InBr(010)/TiO2(100) (P42/mnm) heterointerface
functional: r2SCAN+rVV10 with HSE06 band edges
valence band offset Ev(InBr) − Ev(TiO2): 3.11 eV
conduction band offset Ec(InBr) − Ec(TiO2): 1.05 eV